Relaxed structures from a DFT study of Ir on Si's site at the perfect screw dislocation in Si (Fd-3m)

They can include metastable forms and reference structures, such as a clean host or a free molecule. Learned potentials proposed many of the starting structures, and made any amorphous part.

The defect in the dipole's cell (IrSi575, charge +1), relaxed in r2SCAN:
576
Lattice="20.3435 -18.8596 1.9249 19.8426 18.8596 -1.9245 0 0 15.3992" pbc="T T T"
Si 28.892 9.81 -0.952
Si 13.284 8.965 -0.692
Si 26.656 9.072 -0.731
Si 13.279 6.608 -0.627
Si 15.503 9.769 -0.553
Si 24.412 13.008 -0.572
Si 17.762 5.879 -0.461
Si 24.438 5.927 -0.53
Si 19.973 9.04 -0.492
Si 22.195 9.845 -0.533
Si 15.506 12.129 -0.523
Si 22.189 12.203 -0.482
Si 19.981 6.684 -0.449
Si 17.723 12.933 -0.444
Si 17.79 3.524 -0.321
Si 17.703 15.287 -0.309
Si 19.915 16.106 -0.289
Si 13.57 -0.453 0.048
Si 15.734 0.364 -0.029
Si 39.067 0.389 0.01
Si 19.852 18.457 -0.043
Si 5.597 0.44 0.081
Si 28.779 0.532 0.287
Si 24.644 -3.505 0.39
Si 13.504 -2.813 0.36
Si 5.487 2.785 0.358
Si 34.527 3.46 0.394
Si 26.867 -2.695 0.526
Si 32.32 2.615 0.544
Si 11.319 -3.704 0.644
Si 7.719 3.508 0.607
Si 11.307 -6.023 0.72
Si 7.71 5.883 0.702
Si 29.139 -6.666 0.828
Si 30.017 6.663 0.85
Si 30.024 9.024 0.924
Si 9.056 -6.69 1.046
Si 9.925 6.651 1.047
Si 9.924 9.016 0.968
Si 31.374 -5.919 1.183
Si 27.751 3.685 1.248
Si 27.763 6.004 1.174
Si 12.16 9.755 1.191
Si 25.546 9.848 1.242
Si 31.363 -3.533 1.256
Si 12.204 2.677 1.349
Si 14.409 5.845 1.345
Si 25.545 12.212 1.303
Si 6.763 -2.666 1.379
Si 16.63 6.647 1.439
Si 23.323 6.708 1.407
Si 16.625 9.005 1.389
Si 23.318 9.065 1.375
Si 18.846 9.807 1.433
Si 14.368 12.921 1.371
Si 4.544 -3.489 1.502
Ir 33.536 -2.763 1.53
Si 25.565 2.794 1.53
Si 14.424 3.486 1.491
Si 21.104 5.905 1.483
Si 18.838 12.161 1.476
Si 21.056 12.968 1.466
Si 10.286 -0.552 1.603
Si 18.914 2.738 1.638
Si 21.126 3.548 1.615
Si 21.028 15.321 1.608
Si 33.479 -0.457 1.84
Si 25.498 0.435 1.838
Si 23.334 -0.381 1.916
Si 2.2 0.416 1.908
Si 12.404 0.353 1.882
Si 18.987 0.387 1.903
Si 35.719 0.351 1.912
Si 16.781 -0.431 1.953
Si 6.676 -0.341 2.028
Si 19.159 -16.12 2.182
Si 21.371 -15.304 2.203
Si 21.281 -3.539 2.207
Si 16.832 -2.784 2.185
Si 21.349 -12.949 2.333
Si 19.088 -6.701 2.337
Si 21.307 -5.893 2.347
Si 14.62 -3.59 2.29
Si 23.494 -2.723 2.252
Si 35.652 2.706 2.275
Si 4.363 3.574 2.284
Si 16.882 -12.225 2.375
Si 23.568 -12.146 2.407
Si 16.875 -9.864 2.425
Si 23.567 -9.788 2.438
Si 19.097 -9.058 2.381
Si 14.632 -5.945 2.42
Si 14.658 -13.032 2.47
Si 25.793 -6.625 2.508
Si 10.154 -2.775 2.512
Si 12.414 -9.093 2.625
Si 25.789 -8.981 2.575
Si 12.417 -6.744 2.632
Si 28.073 -3.495 2.552
Si 31.153 3.478 2.57
Si 28.035 -5.86 2.698
Si 8.813 2.867 2.654
Si 31.154 5.845 2.702
Si 28.8 0.565 2.808
Si 8.711 0.56 2.931
Si 28.894 9.825 2.903
Si 7.935 -5.87 3.037
Si 11.058 5.85 3.041
Si 32.506 -6.754 3.11
Si 28.904 2.868 3.089
Si 26.663 9.073 3.147
Si 7.946 -3.501 3.155
Si 30.298 -2.752 3.244
Si 11.061 3.482 3.181
Si 13.283 6.634 3.229
Si 26.662 6.715 3.16
Si 13.276 8.997 3.166
Si 24.438 5.932 3.329
Si 15.497 9.792 3.29
Si 22.192 9.838 3.314
Si 15.492 12.155 3.325
Si 24.409 12.997 3.267
Si 34.679 -3.563 3.391
Si 17.756 5.872 3.386
Si 19.976 6.678 3.397
Si 19.97 9.034 3.355
Si 22.187 12.195 3.365
Si 17.714 12.944 3.405
Si 36.914 -2.776 3.54
Si 3.395 -2.719 3.485
Si 15.563 2.699 3.473
Si 17.778 3.515 3.525
Si 24.454 3.578 3.454
Si 17.682 15.296 3.542
Si 22.244 2.769 3.561
Si 19.898 16.11 3.561
Si 26.77 -0.338 3.709
Si 3.242 -0.379 3.823
Si 36.88 -0.426 3.796
Si 15.606 0.356 3.828
Si 22.29 0.419 3.829
Si 39.089 0.387 3.838
Si 19.834 18.458 3.834
Si 13.381 -0.46 3.93
Si 20.101 -0.4 3.857
Si 5.408 0.435 3.9
Si 32.498 0.386 3.871
Si 22.496 -16.094 4.101
Si 18.035 -15.35 4.144
Si 17.953 -3.569 4.124
Si 20.165 -2.752 4.102
Si 30.382 -0.528 4.142
Si 24.659 -3.488 4.229
Si 13.49 -2.805 4.208
Si 5.473 2.794 4.21
Si 18.006 -12.99 4.28
Si 24.688 -12.931 4.334
Si 20.229 -12.182 4.268
Si 20.221 -9.823 4.308
Si 22.445 -9.017 4.348
Si 15.756 -6.727 4.333
Si 22.44 -6.657 4.295
Si 17.974 -5.924 4.256
Si 26.89 -2.663 4.346
Si 34.521 3.492 4.261
Si 13.54 -12.244 4.439
Si 15.758 -9.084 4.366
Si 24.665 -5.849 4.39
Si 32.295 2.707 4.416
Si 26.911 -12.15 4.505
Si 13.54 -9.89 4.503
Si 26.91 -9.795 4.516
Si 11.258 -3.528 4.459
Si 7.658 3.684 4.493
Si 11.266 -5.903 4.556
Si 7.669 6.003 4.567
Si 29.148 -6.686 4.69
Si 30.019 6.651 4.694
Si 29.139 -9.044 4.763
Si 9.928 9.024 4.819
Si 30.02 9.014 4.768
Si 9.051 -6.671 4.904
Si 9.922 6.666 4.893
Si 31.399 -6.025 5.019
Si 27.803 5.886 5.038
Si 31.419 -3.707 5.103
Si 27.81 3.511 5.135
Si 12.157 9.775 5.067
Si 25.531 9.872 5.091
Si 6.772 -2.698 5.2
Si 12.214 2.648 5.226
Si 14.408 5.833 5.192
Si 16.622 9.009 5.232
Si 23.312 9.067 5.226
Si 25.53 12.225 5.157
Si 4.55 -3.505 5.34
Si 14.433 3.47 5.345
Si 21.096 5.909 5.331
Si 16.628 6.647 5.286
Si 23.314 6.71 5.257
Si 18.846 9.808 5.279
Si 18.841 12.165 5.321
Si 14.377 12.918 5.251
Si 21.061 12.972 5.313
Si 33.59 -2.801 5.369
Si 25.579 2.787 5.38
Si 8.691 0.53 5.452
Si 18.905 2.74 5.483
Si 21.117 3.554 5.462
Si 21.033 15.327 5.451
Si 6.572 -0.374 5.733
Si 33.664 -0.446 5.694
Si 18.967 0.388 5.729
Si 25.688 0.443 5.656
Si 16.778 -0.434 5.756
Si 23.464 -0.372 5.756
Si 2.198 0.414 5.808
Si 35.829 0.367 5.774
Si 12.301 0.323 5.875
Si 19.169 -16.123 6.03
Si 21.381 -15.313 6.049
Si 16.825 -2.784 6.024
Si 14.615 -3.595 6.134
Si 21.299 -3.529 6.055
Si 23.52 -2.714 6.102
Si 35.68 2.707 6.115
Si 4.359 3.573 6.14
Si 21.355 -12.957 6.182
Si 16.886 -12.21 6.229
Si 19.102 -9.049 6.233
Si 19.095 -6.692 6.19
Si 21.315 -5.885 6.197
Si 14.664 -13.009 6.329
Si 23.574 -12.155 6.257
Si 16.88 -9.853 6.277
Si 23.566 -9.798 6.288
Si 14.632 -5.949 6.261
Si 12.408 -9.091 6.447
Si 25.792 -9.016 6.418
Si 12.409 -6.734 6.433
Si 25.786 -6.653 6.354
Si 28.013 -3.502 6.403
Si 8.822 2.753 6.36
Si 28.01 -5.868 6.541
Si 10.163 -2.885 6.505
Si 31.119 3.495 6.453
Si 31.135 5.861 6.564
Si 30.361 -0.575 6.661
Si 28.891 9.813 6.748
Si 10.267 -0.579 6.781
Si 7.918 -5.865 6.896
Si 30.255 -2.881 6.934
Si 11.041 5.844 6.883
Si 32.501 -6.73 7.005
Si 7.915 -3.5 7.035
Si 11.029 3.476 7.003
Si 26.652 6.726 6.962
Si 13.282 8.964 7.008
Si 26.656 9.074 6.969
Si 28.913 2.76 7.082
Si 13.278 6.609 7.072
Si 15.5 9.774 7.146
Si 24.41 13.008 7.128
Si 17.76 5.885 7.237
Si 24.437 5.928 7.17
Si 19.98 6.686 7.25
Si 19.971 9.043 7.207
Si 22.193 9.846 7.167
Si 15.503 12.132 7.178
Si 22.186 12.204 7.218
Si 34.714 -3.591 7.303
Si 3.41 -2.721 7.324
Si 15.58 2.707 7.331
Si 24.448 3.573 7.298
Si 17.72 12.935 7.256
Si 36.918 -2.778 7.415
Si 22.236 2.768 7.401
Si 17.789 3.528 7.379
Si 17.7 15.288 7.39
Si 19.91 16.106 7.411
Si 32.394 0.329 7.565
Si 22.287 0.415 7.631
Si 13.57 -0.453 7.747
Si 3.372 -0.378 7.681
Si 20.08 -0.401 7.681
Si 26.664 -0.37 7.703
Si 36.874 -0.429 7.687
Si 15.734 0.365 7.67
Si 39.063 0.389 7.712
Si 19.852 18.458 7.657
Si 5.597 0.439 7.781
Si 20.159 -2.752 7.942
Si 22.49 -16.092 7.963
Si 18.046 -15.335 7.988
Si 17.946 -3.563 7.968
Si 28.782 0.535 7.987
Si 18.016 -12.982 8.127
Si 20.234 -12.178 8.114
Si 22.438 -6.662 8.146
Si 17.967 -5.919 8.104
Si 24.645 -3.504 8.09
Si 13.504 -2.812 8.058
Si 5.487 2.783 8.058
Si 34.527 3.474 8.095
Si 24.69 -12.931 8.194
Si 20.224 -9.822 8.156
Si 15.753 -9.08 8.217
Si 22.445 -9.019 8.197
Si 15.747 -6.723 8.183
Si 24.66 -5.862 8.237
Si 26.864 -2.694 8.231
Si 32.308 2.652 8.22
Si 13.526 -12.227 8.294
Si 11.319 -3.703 8.344
Si 7.718 3.507 8.306
Si 26.905 -12.131 8.403
Si 13.526 -9.863 8.352
Si 26.907 -9.78 8.393
Si 11.307 -6.023 8.419
Si 7.71 5.881 8.401
Si 29.142 -6.673 8.534
Si 29.142 -9.037 8.614
Si 30.014 6.673 8.555
Si 30.022 9.031 8.626
Si 9.055 -6.688 8.745
Si 9.925 6.65 8.747
Si 9.923 9.013 8.666
Si 31.355 -5.903 8.881
Si 27.748 3.687 8.95
Si 27.762 6.006 8.874
Si 12.158 9.758 8.888
Si 25.546 9.848 8.942
Si 31.348 -3.528 8.979
Si 12.204 2.677 9.048
Si 14.409 5.845 9.044
Si 25.545 12.212 9.003
Si 6.76 -2.667 9.08
Si 16.629 6.65 9.14
Si 23.323 6.708 9.106
Si 16.623 9.009 9.09
Si 23.318 9.065 9.074
Si 18.845 9.808 9.133
Si 14.375 12.911 9.091
Si 4.538 -3.489 9.203
Si 33.575 -2.797 9.231
Si 25.563 2.796 9.229
Si 14.424 3.486 9.191
Si 21.103 5.905 9.182
Si 18.836 12.163 9.176
Si 21.054 12.969 9.168
Si 10.286 -0.551 9.302
Si 18.914 2.739 9.336
Si 21.126 3.549 9.314
Si 21.02 15.322 9.311
Si 33.474 -0.455 9.51
Si 25.496 0.438 9.536
Si 23.332 -0.38 9.614
Si 2.199 0.416 9.608
Si 12.405 0.353 9.582
Si 18.987 0.387 9.601
Si 35.699 0.362 9.613
Si 16.781 -0.43 9.652
Si 6.676 -0.342 9.728
Si 19.161 -16.12 9.883
Si 21.371 -15.305 9.903
Si 21.275 -3.539 9.904
Si 16.834 -2.783 9.882
Si 23.484 -2.722 9.947
Si 21.349 -12.95 10.033
Si 19.088 -6.699 10.036
Si 21.306 -5.893 10.045
Si 14.621 -3.589 9.988
Si 35.659 2.705 9.968
Si 4.362 3.574 9.984
Si 16.884 -12.218 10.075
Si 23.567 -12.148 10.107
Si 16.876 -9.86 10.125
Si 23.565 -9.791 10.138
Si 19.098 -9.056 10.08
Si 14.633 -5.943 10.12
Si 14.66 -13.023 10.168
Si 25.787 -6.63 10.209
Si 10.154 -2.775 10.211
Si 12.415 -9.09 10.325
Si 25.784 -8.985 10.274
Si 12.418 -6.742 10.331
Si 28.035 -3.498 10.275
Si 31.152 3.48 10.264
Si 28.023 -5.866 10.396
Si 8.813 2.866 10.354
Si 31.154 5.845 10.401
Si 28.799 0.561 10.508
Si 8.711 0.56 10.63
Si 28.895 9.823 10.608
Si 7.936 -5.871 10.738
Si 11.058 5.848 10.74
Si 32.504 -6.751 10.803
Si 28.904 2.866 10.787
Si 26.663 9.072 10.847
Si 7.945 -3.502 10.855
Si 30.241 -2.775 10.924
Si 11.061 3.481 10.881
Si 13.283 6.632 10.928
Si 26.662 6.715 10.861
Si 13.277 8.995 10.862
Si 24.439 5.932 11.03
Si 15.499 9.785 11.003
Si 22.192 9.838 11.014
Si 15.494 12.147 11.03
Si 24.409 12.998 10.966
Si 34.714 -3.598 11.149
Si 17.756 5.871 11.085
Si 19.976 6.678 11.096
Si 19.97 9.034 11.055
Si 22.187 12.195 11.064
Si 17.713 12.942 11.111
Si 3.389 -2.719 11.187
Si 15.564 2.698 11.172
Si 17.779 3.514 11.224
Si 24.454 3.578 11.155
Si 17.677 15.295 11.246
Si 36.92 -2.783 11.254
Si 22.244 2.769 11.261
Si 19.894 16.11 11.274
Si 26.763 -0.339 11.407
Si 3.242 -0.378 11.523
Si 36.877 -0.43 11.484
Si 15.606 0.356 11.528
Si 22.289 0.419 11.528
Si 39.084 0.386 11.536
Si 19.833 18.46 11.531
Si 13.38 -0.46 11.629
Si 20.1 -0.4 11.556
Si 5.408 0.435 11.6
Si 32.494 0.353 11.556
Si 22.496 -16.094 11.801
Si 18.033 -15.343 11.841
Si 17.951 -3.569 11.824
Si 20.162 -2.752 11.801
Si 30.376 -0.553 11.834
Si 24.627 -3.489 11.932
Si 13.491 -2.805 11.907
Si 5.473 2.794 11.91
Si 18.009 -12.987 11.978
Si 24.687 -12.932 12.034
Si 20.229 -12.179 11.968
Si 20.221 -9.822 12.008
Si 22.443 -9.017 12.048
Si 15.756 -6.726 12.032
Si 22.436 -6.658 11.995
Si 17.974 -5.923 11.956
Si 26.843 -2.666 12.044
Si 34.52 3.486 11.954
Si 13.54 -12.243 12.139
Si 15.758 -9.083 12.066
Si 24.658 -5.85 12.088
Si 32.301 2.674 12.094
Si 26.91 -12.152 12.204
Si 13.54 -9.89 12.203
Si 26.909 -9.798 12.215
Si 11.259 -3.529 12.158
Si 7.658 3.683 12.194
Si 11.267 -5.904 12.257
Si 7.669 6.002 12.266
Si 29.143 -6.691 12.384
Si 30.025 6.636 12.399
Si 29.137 -9.048 12.46
Si 9.928 9.022 12.516
Si 30.024 9.004 12.472
Si 9.052 -6.672 12.606
Si 9.922 6.663 12.592
Si 31.393 -6.025 12.712
Si 27.804 5.882 12.738
Si 31.406 -3.706 12.789
Si 27.811 3.509 12.833
Si 12.158 9.768 12.764
Si 25.531 9.871 12.79
Si 6.773 -2.699 12.899
Si 12.214 2.648 12.926
Si 14.409 5.832 12.891
Si 16.627 9.001 12.936
Si 23.312 9.067 12.925
Si 25.531 12.225 12.856
Si 4.55 -3.505 13.039
Si 14.433 3.469 13.045
Si 21.096 5.908 13.031
Si 16.63 6.641 12.988
Si 23.314 6.71 12.957
Si 18.849 9.806 12.98
Si 18.844 12.163 13.022
Si 14.369 12.916 12.964
Si 21.064 12.971 13.013
Si 33.587 -2.813 13.088
Si 25.579 2.787 13.081
Si 8.691 0.53 13.152
Si 18.906 2.739 13.183
Si 21.117 3.553 13.162
Si 21.038 15.328 13.152
Si 33.671 -0.46 13.38
Si 6.573 -0.374 13.433
Si 18.967 0.386 13.428
Si 25.686 0.442 13.355
Si 16.778 -0.434 13.456
Si 23.461 -0.372 13.456
Si 2.198 0.415 13.507
Si 35.832 0.362 13.467
Si 12.301 0.322 13.576
Si 19.167 -16.124 13.727
Si 21.379 -15.314 13.748
Si 16.825 -2.785 13.725
Si 14.614 -3.595 13.834
Si 21.288 -3.529 13.76
Si 23.504 -2.715 13.808
Si 35.677 2.7 13.808
Si 4.36 3.575 13.84
Si 21.354 -12.957 13.881
Si 16.884 -12.212 13.927
Si 19.1 -9.05 13.933
Si 19.093 -6.694 13.89
Si 21.313 -5.885 13.898
Si 14.663 -13.017 14.027
Si 23.574 -12.155 13.956
Si 16.879 -9.855 13.977
Si 23.564 -9.798 13.987
Si 14.631 -5.95 13.961
Si 12.409 -9.094 14.148
Si 25.792 -9.017 14.117
Si 12.409 -6.736 14.134
Si 25.781 -6.655 14.052
Si 27.986 -3.507 14.082
Si 8.822 2.753 14.06
Si 28.007 -5.871 14.234
Si 10.164 -2.885 14.204
Si 31.134 3.447 14.151
Si 31.145 5.828 14.267
Si 30.342 -0.589 14.353
Si 10.267 -0.579 14.48
Si 7.918 -5.865 14.596
Si 30.234 -2.897 14.622
Si 11.042 5.845 14.583
Si 32.498 -6.737 14.693
Si 7.916 -3.5 14.734
Si 11.03 3.476 14.703
Si 26.653 6.724 14.661
Si 28.914 2.752 14.781
Si 3.414 -2.72 15.025
Si 15.581 2.706 15.031
Si 24.449 3.572 14.999
Si 34.671 -3.576 15.059
Si 36.906 -2.776 15.134
Si 22.237 2.768 15.102
Si 32.394 0.267 15.245
Si 22.287 0.415 15.332
Si 3.372 -0.377 15.38
Si 20.08 -0.402 15.382
Si 26.662 -0.37 15.402
Si 36.877 -0.43 15.381
Si 20.155 -2.752 15.648
Si 22.49 -16.09 15.662
Si 18.043 -15.338 15.686
Si 17.943 -3.565 15.671
Si 18.015 -12.985 15.825
Si 20.233 -12.179 15.813
Si 22.437 -6.663 15.846
Si 17.966 -5.921 15.805
Si 24.691 -12.928 15.894
Si 20.223 -9.823 15.855
Si 15.752 -9.084 15.917
Si 22.445 -9.019 15.896
Si 15.746 -6.726 15.884
Si 24.66 -5.862 15.937
Si 13.527 -12.237 15.992
Si 26.908 -12.128 16.102
Si 13.525 -9.87 16.053
Si 26.909 -9.775 16.092
Si 29.15 -9.035 16.312
